Relaxed structures from a DFT study of Pt on Si's site at the Frank partial of vacancy type in Si (Fd-3m)

They can include metastable forms and reference structures, such as a clean host or a free molecule. Learned potentials proposed many of the starting structures, and made any amorphous part.

The defect in the dipole's cell (PtSi615, charge +2), relaxed in r2SCAN:
616
Lattice="21.269 -20.057 -2.2998 19.0102 20.057 1.6686 0 0 15.3992" pbc="T T T"
Si 34.028 -6.055 -0.567
Si 34.04 -3.661 -0.581
Si 36.272 -2.793 -0.596
Si 31.849 -7.052 -0.538
Si 29.619 -3.185 -0.545
Si 22.986 -13.384 -0.353
Si 23.018 -11.031 -0.361
Si 29.704 -10.599 -0.44
Si 25.248 -10.161 -0.39
Si 25.283 -7.802 -0.392
Si 20.734 -7.295 -0.359
Si 27.475 -6.802 -0.425
Si 20.727 -4.986 -0.36
Si 27.516 -4.426 -0.405
Si 16.344 -4.166 -0.355
Si 22.929 -4.21 -0.366
Si 18.623 -1.135 -0.405
Si 18.428 -17.276 -0.315
Si 20.701 -16.523 -0.33
Si 20.729 -14.172 -0.33
Si 16.177 -13.321 -0.288
Si 16.192 -10.957 -0.286
Si 18.475 -10.339 -0.323
Si 18.493 -8.018 -0.337
Si 14.017 -6.878 -0.293
Si 14.035 -4.543 -0.334
Si 22.771 -1.928 -0.328
Si 24.885 -1.1 -0.277
Si 11.755 -9.711 -0.187
Si 11.724 -7.322 -0.158
Si 24.886 1.169 -0.172
Si 7.35 -6.051 -0.077
Si 7.382 -3.634 -0.035
Si 9.653 -2.886 -0.043
Si 0.552 0.394 0.035
Si 2.804 -0.379 0.054
Si 7.303 0.44 0.138
Si 27.161 1.39 0.066
Si 9.543 -0.349 0.249
Si 30.745 0.356 1.159
Si 32.913 -2.879 1.348
Si 13.187 -1.366 1.264
Si 32.973 -0.44 1.263
Si 39.695 -0.38 1.33
Si 37.449 0.396 1.321
Si 30.719 -6.344 1.403
Si 30.747 -3.923 1.376
Si 15.467 -1.139 1.413
Si 30.61 2.91 1.396
Si 32.879 3.657 1.391
Si 32.912 6.078 1.424
Si 26.358 -13.259 1.544
Si 26.387 -10.884 1.531
Si 28.568 -9.888 1.493
Si 28.607 -7.501 1.489
Si 24.117 -7.142 1.538
Si 24.117 -4.814 1.549
Si 26.307 -3.866 1.53
Si 19.608 -1.921 1.54
Si 15.455 1.128 1.505
Si 28.547 7.361 1.497
Si 28.514 9.749 1.527
Si 21.847 -17.286 1.595
Si 24.107 -16.49 1.582
Si 17.307 -14.124 1.63
Si 24.128 -14.127 1.57
Si 19.584 -13.424 1.601
Si 19.613 -11.084 1.597
Si 21.868 -10.318 1.569
Si 15.103 -10.095 1.646
Si 21.889 -7.985 1.563
Si 15.1 -7.749 1.628
Si 17.392 -7.243 1.591
Si 17.412 -4.942 1.574
Si 19.634 -4.228 1.567
Si 12.963 -3.653 1.589
Si 21.753 -1.147 1.59
Si 21.718 1.156 1.649
Si 17.569 1.948 1.565
Si 23.939 4.2 1.644
Si 26.241 4.583 1.632
Si 26.256 6.916 1.607
Si 21.774 8.049 1.646
Si 24.07 10.988 1.613
Si 24.083 13.349 1.629
Si 12.827 -10.642 1.722
Si 26.075 -1.574 1.659
Si 23.86 1.927 1.733
Si 17.351 4.226 1.671
Si 12.767 4.416 1.738
Si 19.544 5.008 1.658
Si 19.538 7.316 1.67
Si 14.982 7.805 1.716
Si 15.013 10.166 1.724
Si 21.788 10.367 1.65
Si 17.239 11.044 1.692
Si 17.269 13.397 1.696
Si 19.523 14.191 1.672
Si 19.55 16.541 1.683
Si 21.824 17.294 1.672
Si 8.406 -6.991 1.832
Si 10.653 -6.366 1.792
Si 10.657 -3.946 1.839
Si 12.794 6.796 1.758
Si 10.554 10.597 1.778
Si 3.964 -3.548 1.921
Si 6.237 -2.802 1.908
Si 10.686 3.143 1.936
Si 6.219 3.66 1.943
Si 6.229 6.054 1.916
Si 8.408 7.053 1.883
Si 6.183 -0.388 2.038
Si 27.687 0.125 2.032
Si 3.94 0.409 1.993
Si 3.982 2.801 1.955
Si 10.57 0.677 2.229
Si 29.699 -0.686 3.012
Si 12.623 -0.114 3.134
Si 36.306 -0.398 3.234
Si 34.072 0.404 3.205
Si 31.859 -7.068 3.323
Si 34.031 -6.056 3.285
Si 34.044 -3.661 3.272
Si 29.582 -3.156 3.273
Si 36.273 -2.792 3.256
Si 34.017 2.82 3.302
Si 36.287 3.568 3.284
Si 29.707 -10.605 3.411
Si 27.47 -6.804 3.42
Si 27.5 -4.426 3.433
Si 16.45 -1.9 3.364
Si 14.252 1.584 3.435
Si 29.612 3.982 3.352
Si 29.614 6.403 3.399
Si 31.859 7.025 3.363
Si 18.417 -17.279 3.538
Si 20.694 -16.526 3.522
Si 20.725 -14.175 3.523
Si 22.983 -13.387 3.499
Si 23.016 -11.035 3.49
Si 18.471 -10.343 3.527
Si 25.246 -10.165 3.46
Si 18.488 -8.023 3.515
Si 25.279 -7.806 3.456
Si 20.729 -7.301 3.491
Si 20.721 -4.993 3.49
Si 14.029 -4.546 3.517
Si 16.337 -4.172 3.499
Si 22.923 -4.217 3.478
Si 22.742 -1.937 3.522
Si 18.596 -1.137 3.459
Si 18.544 1.166 3.51
Si 25.162 7.795 3.528
Si 25.161 10.135 3.53
Si 27.438 10.678 3.468
Si 16.172 -13.324 3.562
Si 16.188 -10.96 3.565
Si 14.013 -6.882 3.559
Si 24.847 -1.107 3.564
Si 20.683 1.944 3.559
Si 27.306 3.697 3.563
Si 13.971 3.867 3.637
Si 20.639 4.25 3.577
Si 16.155 4.817 3.608
Si 22.853 4.975 3.563
Si 16.151 7.147 3.631
Si 22.875 7.274 3.566
Si 18.375 7.998 3.602
Si 18.392 10.332 3.611
Si 20.643 11.106 3.582
Si 20.67 13.445 3.592
Si 16.125 14.134 3.627
Si 22.948 14.146 3.565
Si 16.146 16.498 3.628
Si 18.402 17.3 3.614
Si 11.753 -9.713 3.664
Si 11.721 -7.324 3.693
Si 24.831 1.16 3.686
Si 11.656 7.489 3.696
Si 11.693 9.881 3.697
Si 13.872 10.882 3.656
Si 13.9 13.258 3.654
Si 7.351 -6.052 3.774
Si 7.383 -3.634 3.816
Si 9.655 -2.886 3.808
Si 9.551 6.32 3.806
Si 2.803 -0.38 3.911
Si 0.549 0.393 3.898
Si 27.104 1.407 3.868
Si 7.356 2.875 3.87
Si 9.539 3.89 3.854
Si 7.305 0.44 3.985
Si 9.543 -0.349 4.096
Si 30.708 0.37 4.985
Si 13.185 -1.365 5.119
Si 32.938 -0.435 5.095
Si 30.71 -6.327 5.241
Si 30.724 -3.896 5.204
Si 32.898 -2.872 5.189
Si 39.672 -0.379 5.188
Si 37.412 0.393 5.182
Si 30.6 2.915 5.241
Si 32.87 3.656 5.24
Si 28.569 -9.889 5.339
Si 28.608 -7.502 5.33
Si 15.465 -1.139 5.276
Si 32.907 6.076 5.274
Si 28.543 7.359 5.346
Si 21.847 -17.287 5.443
Si 24.107 -16.49 5.43
Si 24.129 -14.127 5.42
Si 26.359 -13.259 5.394
Si 19.607 -11.089 5.449
Si 26.387 -10.884 5.38
Si 21.863 -10.322 5.419
Si 21.884 -7.989 5.413
Si 17.387 -7.247 5.443
Si 24.111 -7.146 5.386
Si 17.41 -4.946 5.426
Si 24.109 -4.819 5.395
Si 19.63 -4.23 5.417
Si 26.297 -3.871 5.372
Si 12.963 -3.654 5.441
Si 19.6 -1.923 5.395
Si 21.743 -1.147 5.446
Si 15.449 1.128 5.373
Si 17.56 1.949 5.448
Si 26.245 6.94 5.448
Si 28.512 9.748 5.377
Si 17.295 -14.132 5.482
Si 19.575 -13.429 5.453
Si 15.097 -10.1 5.497
Si 15.096 -7.754 5.48
Si 26.037 -1.583 5.491
Si 21.673 1.155 5.499
Si 17.349 4.227 5.521
Si 23.922 4.207 5.488
Si 26.22 4.616 5.46
Si 19.544 5.01 5.507
Si 19.537 7.317 5.522
Si 21.772 8.051 5.495
Si 21.788 10.368 5.499
Si 17.239 11.043 5.544
Si 24.07 10.988 5.467
Si 24.084 13.349 5.481
Si 17.268 13.396 5.549
Si 19.522 14.189 5.525
Si 19.549 16.54 5.537
Si 21.823 17.293 5.524
Si 12.822 -10.649 5.573
Si 10.652 -6.369 5.644
Si 23.803 1.937 5.571
Si 12.767 4.417 5.589
Si 12.792 6.798 5.61
Si 14.982 7.804 5.567
Si 15.012 10.166 5.576
Si 10.558 10.587 5.635
Si 8.406 -6.996 5.684
Si 10.657 -3.948 5.691
Si 8.41 7.049 5.733
Si 3.966 -3.548 5.772
Si 6.238 -2.801 5.758
Si 27.65 0.114 5.802
Si 3.948 0.409 5.843
Si 3.984 2.801 5.805
Si 10.684 3.144 5.786
Si 6.22 3.659 5.793
Si 6.23 6.053 5.766
Si 6.189 -0.388 5.886
Si 10.563 0.678 6.077
Si 29.638 -0.68 6.829
Si 12.611 -0.116 6.987
Si 34.018 -6.047 7.137
Si 34.018 -3.651 7.125
Si 29.568 -3.144 7.114
Si 36.253 -2.791 7.11
Si 36.25 -0.397 7.099
Si 33.984 0.396 7.077
Si 36.271 3.56 7.138
Si 31.837 -7.034 7.18
Si 16.463 -1.899 7.223
Si 33.992 2.813 7.158
Si 29.592 3.979 7.2
Si 31.851 7.018 7.214
Si 22.984 -13.386 7.347
Si 23.016 -11.034 7.34
Si 29.704 -10.597 7.263
Si 25.246 -10.164 7.309
Si 25.279 -7.806 7.303
Si 20.725 -7.305 7.342
Si 27.472 -6.811 7.262
Si 20.719 -4.997 7.34
Si 27.504 -4.438 7.266
Si 22.918 -4.222 7.327
Si 18.611 -1.135 7.324
Si 14.233 1.584 7.291
Si 29.605 6.397 7.251
Si 27.437 10.67 7.322
Si 18.418 -17.279 7.384
Si 20.694 -16.525 7.37
Si 20.726 -14.175 7.371
Si 16.157 -13.334 7.415
Si 16.179 -10.971 7.416
Si 18.464 -10.349 7.379
Si 18.484 -8.029 7.366
Si 14.011 -6.885 7.41
Si 14.031 -4.549 7.369
Si 16.34 -4.171 7.352
Si 22.736 -1.943 7.376
Si 24.839 -1.116 7.407
Si 18.571 1.167 7.382
Si 20.719 1.943 7.447
Si 27.277 3.753 7.387
Si 20.633 4.248 7.427
Si 22.838 4.982 7.407
Si 22.871 7.277 7.416
Si 25.158 7.785 7.387
Si 25.16 10.127 7.385
Si 20.645 11.104 7.433
Si 20.672 13.443 7.442
Si 22.949 14.146 7.416
Si 11.747 -9.724 7.516
Si 11.719 -7.331 7.545
Si 24.749 1.151 7.521
Si 27.005 1.477 7.544
Si 13.97 3.869 7.488
Si 16.157 4.819 7.46
Si 16.152 7.148 7.482
Si 18.376 7.998 7.454
Si 18.393 10.331 7.462
Si 13.87 10.883 7.51
Si 13.896 13.262 7.51
Si 16.121 14.136 7.48
Si 16.139 16.501 7.483
Si 18.396 17.3 7.468
Si 7.35 -6.052 7.624
Si 11.656 7.49 7.552
Si 11.691 9.884 7.558
Si 7.383 -3.635 7.665
Si 9.653 -2.887 7.658
Si 0.555 0.393 7.74
Si 7.356 2.876 7.721
Si 9.539 3.89 7.706
Si 9.55 6.321 7.658
Si 2.807 -0.38 7.756
Si 7.305 0.441 7.836
Si 9.543 -0.35 7.947
Si 30.517 0.374 8.892
Si 13.179 -1.367 8.968
Si 32.823 -0.448 8.98
Si 39.681 -0.38 9.024
Si 37.426 0.393 9.011
Si 30.687 -6.29 9.11
Si 30.673 -3.837 9.092
Si 32.869 -2.876 9.054
Si 15.458 -1.138 9.124
Si 30.553 2.893 9.096
Si 32.839 3.64 9.095
Si 32.887 6.057 9.125
Si 26.359 -13.257 9.244
Si 26.386 -10.88 9.23
Si 28.566 -9.88 9.192
Si 28.599 -7.489 9.188
Si 24.117 -7.142 9.235
Si 24.119 -4.814 9.239
Si 26.315 -3.892 9.209
Si 15.44 1.128 9.222
Si 28.532 7.337 9.205
Si 28.509 9.732 9.231
Si 21.847 -17.287 9.29
Si 24.107 -16.489 9.279
Si 17.301 -14.129 9.328
Si 24.13 -14.126 9.269
Si 19.579 -13.426 9.3
Si 19.612 -11.085 9.297
Si 21.866 -10.318 9.269
Si 15.079 -10.121 9.347
Si 21.891 -7.984 9.261
Si 15.088 -7.768 9.33
Si 17.383 -7.251 9.293
Si 17.414 -4.949 9.278
Si 19.638 -4.226 9.271
Si 12.961 -3.655 9.29
Si 19.628 -1.918 9.259
Si 26.139 -1.596 9.264
Si 21.776 -1.139 9.314
Si 17.549 1.95 9.297
Si 23.912 4.205 9.322
Si 26.21 4.581 9.34
Si 26.24 6.914 9.31
Si 21.773 8.048 9.35
Si 24.07 10.986 9.319
Si 24.084 13.347 9.332
Si 12.797 -10.686 9.422
Si 27.645 0.227 9.414
Si 21.752 1.161 9.385
Si 17.352 4.229 9.374
Si 12.767 4.415 9.44
Si 19.548 5.01 9.362
Si 19.537 7.317 9.373
Si 14.983 7.804 9.417
Si 15.014 10.165 9.426
Si 21.789 10.366 9.352
Si 17.241 11.043 9.393
Si 17.27 13.396 9.398
Si 19.524 14.189 9.373
Si 19.551 16.539 9.385
Si 21.825 17.294 9.373
Si 8.405 -6.996 9.532
Si 10.651 -6.37 9.493
Si 10.656 -3.95 9.54
Si 23.907 1.936 9.493
Si 12.795 6.795 9.46
Si 10.548 10.608 9.489
Si 3.966 -3.548 9.621
Si 6.238 -2.801 9.607
Si 10.684 3.143 9.637
Si 6.22 3.661 9.643
Si 6.23 6.055 9.617
Si 8.409 7.054 9.584
Si 6.188 -0.388 9.736
Si 3.947 0.409 9.691
Si 3.984 2.802 9.654
Si 10.562 0.678 9.928
Si 12.609 -0.117 10.837
Si 36.275 -0.398 10.915
Si 34.025 0.401 10.886
Si 31.846 -7.051 11.012
Si 34.023 -6.052 10.981
Si 34.03 -3.657 10.968
Si 29.501 -3.07 11.024
Si 36.262 -2.792 10.95
Si 29.492 -0.508 10.954
Si 34 2.815 11
Si 36.275 3.563 10.981
Si 29.704 -10.598 11.11
Si 27.465 -6.796 11.123
Si 27.477 -4.417 11.146
Si 16.456 -1.9 11.068
Si 14.23 1.583 11.142
Si 29.493 3.824 11.08
Si 29.54 6.313 11.111
Si 31.804 6.961 11.066
Si 18.42 -17.278 11.23
Si 20.696 -16.525 11.217
Si 20.728 -14.174 11.219
Si 22.985 -13.385 11.196
Si 23.017 -11.033 11.189
Si 18.478 -10.33 11.225
Si 25.246 -10.161 11.16
Si 18.506 -8.005 11.212
Si 25.277 -7.801 11.157
Si 20.751 -7.269 11.189
Si 20.765 -4.951 11.188
Si 14.03 -4.55 11.216
Si 16.337 -4.171 11.199
Si 22.978 -4.152 11.178
Si 22.903 -1.847 11.207
Si 18.602 -1.135 11.166
Si 25.057 -0.994 11.249
Si 18.563 1.166 11.222
Si 25.162 7.78 11.242
Si 25.161 10.124 11.236
Si 27.436 10.671 11.169
Si 16.171 -13.32 11.26
Si 16.193 -10.956 11.263
Si 14.01 -6.886 11.258
Si 25.208 1.311 11.34
Si 20.709 1.941 11.282
Si 27.13 3.506 11.258
Si 13.97 3.868 11.339
Si 20.647 4.248 11.28
Si 16.157 4.82 11.31
Si 22.861 4.971 11.268
Si 16.152 7.148 11.333
Si 22.874 7.269 11.27
Si 18.376 7.998 11.305
Si 18.394 10.332 11.312
Si 20.645 11.104 11.283
Si 20.672 13.443 11.292
Si 16.122 14.136 11.325
Si 22.949 14.146 11.266
Si 16.14 16.5 11.326
Si 18.398 17.3 11.312
Si 11.747 -9.724 11.362
Si 11.719 -7.332 11.391
Si 11.656 7.489 11.397
Si 11.692 9.882 11.399
Si 13.87 10.884 11.355
Si 13.896 13.262 11.353
Si 7.35 -6.052 11.473
Si 7.382 -3.635 11.514
Si 9.653 -2.887 11.507
Pt 27.587 1.184 11.532
Si 9.55 6.321 11.507
Si 2.806 -0.379 11.604
Si 0.553 0.394 11.585
Si 7.356 2.876 11.57
Si 9.539 3.891 11.555
Si 7.304 0.441 11.686
Si 9.541 -0.35 11.797
Si 13.177 -1.368 12.817
Si 33.001 -0.444 12.828
Si 30.791 0.383 12.806
Si 30.707 -6.316 12.935
Si 30.715 -3.88 12.9
Si 32.904 -2.876 12.894
Si 39.679 -0.378 12.869
Si 37.424 0.394 12.853
Si 32.87 3.652 12.945
Si 28.567 -9.881 13.04
Si 28.605 -7.491 13.034
Si 15.456 -1.14 12.97
Si 30.602 2.891 12.979
Si 32.906 6.068 12.975
Si 28.534 7.341 13.05
Si 21.847 -17.286 13.14
Si 24.107 -16.489 13.129
Si 24.13 -14.126 13.118
Si 19.583 -13.423 13.148
Si 26.359 -13.257 13.093
Si 19.613 -11.083 13.145
Si 26.387 -10.881 13.079
Si 21.867 -10.316 13.117
Si 21.891 -7.983 13.112
Si 17.398 -7.236 13.139
Si 24.115 -7.142 13.089
Si 17.425 -4.935 13.121
Si 24.116 -4.815 13.105
Si 19.649 -4.218 13.112
Si 26.298 -3.875 13.102
Si 12.961 -3.656 13.139
Si 19.654 -1.911 13.079
Si 21.811 -1.14 13.122
Si 15.44 1.127 13.07
Si 17.551 1.949 13.139
Si 28.508 9.735 13.075
Si 17.305 -14.124 13.177
Si 15.104 -10.092 13.195
Si 15.105 -7.746 13.177
Si 26.132 -1.582 13.231
Si 21.819 1.16 13.164
Si 23.991 1.929 13.227
Si 17.354 4.228 13.223
Si 23.919 4.206 13.207
Si 26.215 4.552 13.185
Si 19.552 5.01 13.209
Si 26.251 6.893 13.151
Si 19.538 7.317 13.224
Si 21.775 8.047 13.2
Si 21.789 10.365 13.201
Si 17.239 11.044 13.242
Si 24.071 10.985 13.168
Si 24.084 13.347 13.182
Si 17.269 13.397 13.246
Si 19.523 14.19 13.222
Si 19.55 16.54 13.233
Si 21.824 17.295 13.221
Si 12.829 -10.644 13.27
Si 10.651 -6.37 13.341
Si 12.766 4.417 13.289
Si 12.793 6.797 13.309
Si 14.982 7.806 13.266
Si 15.013 10.167 13.274
Si 10.552 10.598 13.328
Si 8.405 -6.996 13.381
Si 10.655 -3.95 13.389
Si 8.409 7.053 13.433
Si 3.965 -3.547 13.47
Si 6.237 -2.801 13.457
Si 3.946 0.409 13.54
Si 3.983 2.802 13.504
Si 10.683 3.143 13.486
Si 6.22 3.661 13.492
Si 6.23 6.054 13.466
Si 6.187 -0.388 13.586
Si 27.785 0.058 13.67
Si 10.56 0.678 13.777
Si 29.748 -0.744 14.64
Si 12.607 -0.118 14.685
Si 36.321 -0.399 14.787
Si 34.091 0.402 14.767
Si 36.289 3.568 14.833
Si 16.472 -1.895 14.906
Si 34.02 2.818 14.852
Si 29.611 3.985 14.914
Si 31.86 7.024 14.913
Si 18.604 1.167 15.044
Si 14.228 1.583 14.987
Si 29.616 6.401 14.953
Si 27.437 10.671 15.017
Si 20.761 1.939 15.086
Si 27.309 3.678 15.114
Si 20.642 4.244 15.13
Si 22.847 4.972 15.131
Si 22.878 7.27 15.119
Si 25.168 7.771 15.083
Si 25.163 10.119 15.081
Si 20.644 11.105 15.131
Si 20.671 13.444 15.141
Si 22.948 14.148 15.114
Si 13.97 3.868 15.187
Si 16.157 4.821 15.157
Si 16.151 7.149 15.182
Si 11.656 7.49 15.246
Si 18.375 8 15.153
Si 11.692 9.882 15.246
Si 18.392 10.333 15.161
Si 13.87 10.883 15.205
Si 13.897 13.261 15.201
Si 16.122 14.136 15.174
Si 16.142 16.5 15.173
Si 18.399 17.301 15.161
Si 7.355 2.875 15.42
Si 9.538 3.89 15.405
Si 9.55 6.321 15.356
